Computed values

Compound  Symmetry  Functional  Result
GeSn2N4  P21/m  PBEsol  average distance from Ge to its 4 nearest neighbors 1.871 angstrom
Zr2GeSi3N8  Pm  PBEsol  average distance from Ge to its 4 nearest neighbors 1.843 angstrom; average distance from Zr to its 4 nearest neighbors 2.053 angstrom
HfGeSn4N8  Pm  r2SCAN  average distance from Ge to its 4 nearest neighbors 1.910 angstrom; average distance from Hf to its 4 nearest neighbors 2.016 angstrom
SnSiGeO6  P1  PBE  average distance from Ge to its 4 nearest neighbors 1.765 angstrom
MgGeO2  P21/m  PBE  average distance from Ge to its 4 nearest neighbors 2.082 angstrom
Si5C3SnGe  Cm  r2SCAN  average distance from Ge to its 4 nearest neighbors 2.505 angstrom; average distance from Sn to its 4 nearest neighbors 2.636 angstrom
Mg2SnGeN4  Pc  PBEsol  average distance from Ge to its 4 nearest neighbors 1.873 angstrom
Ge3SiO8  C2  PBE  average distance from Ge to its 4 nearest neighbors 1.763 angstrom
SnGe3Si8  C2  r2SCAN  average distance from Ge to its 4 nearest neighbors 2.407 angstrom; average distance from Sn to its 4 nearest neighbors 2.541 angstrom
Hf2GeSi3N8  Cm  PBE  average distance from Ge to its 4 nearest neighbors 1.999 angstrom; average distance from Hf to its 4 nearest neighbors 2.101 angstrom
Sn2SiGeS8  C2  PBE  average distance from Ge to its 4 nearest neighbors 2.248 angstrom; average distance from Sn to its 4 nearest neighbors 2.449 angstrom
magnesium metagermanate (MgGeO3)  Cm  PBEsol  average distance from Ge to its 4 nearest neighbors 1.856 angstrom
YInSiGeO7  P1  PBE  average distance from Ge to its 4 nearest neighbors 1.766 angstrom
PbGeSi6C6Sn2  Pm  r2SCAN  average distance from Ge to its 4 nearest neighbors 2.385 angstrom; average distance from Pb to its 4 nearest neighbors 2.894 angstrom
Sn4Si3Ge  Cm  PBE  average distance from Ge to its 4 nearest neighbors 2.590 angstrom; average distance from Si to its 4 nearest neighbors 2.566 angstrom